formula	space group	system	theory	remark	result
Ca interstitial in a-Si4O5N2	-	charge +1, mean over cells' lowest sites	r2SCAN	a learned potential made the glass	Bader charge of Ca 1.66 e; net spin moment 1 Bohr magnetons
interstitial Ca in a-C:H (36 at.% H)	-	charge +1, mean over cells	r2SCAN	the glass is a bond-switching model	Bader charge of Ca at the migration saddle point 1.30 e; total spin magnetic moment at the top of the migration barrier 1 Bohr magnetons; d_min(Ca–X), X = any atom, migration saddle point 2.10 Å; E_strain of the glass (transition state of migration) -0.24 eV
one Ca atom on suspended single-layer h-BN with a double vacancy	-	where it lands	r²SCAN+rVV10	-	Bader charge of Ca 1.48 e; Hirshfeld atomic spin moment, Ca 0.00 Bohr magnetons; net spin moment 0 Bohr magnetons; nearest-neighbor Ca–N distance 2.13 Å; nearest-neighbor Ca–B distance 2.79 Å
Cu	Fm-3m, cubic	substitutional Ca on the Cu site at the maximum of the generalized stacking fault energy (GSFE) curve for 1/6[11-2] slip on the (111) plane	r2SCAN	-	Q_Bader(Ca), site nearest the fault plane 1.20 e; shortest interatomic distance from Ca at the site adjacent to the fault plane (closest site) 2.63 Å; QTAIM charge of Ca at a site remote from the fault 1.20 e; shortest interatomic distance to Ca at a site far from the fault 2.645 Å; relaxation volume Ω_rel in the bulk-like region distant from the fault 14.4 Å³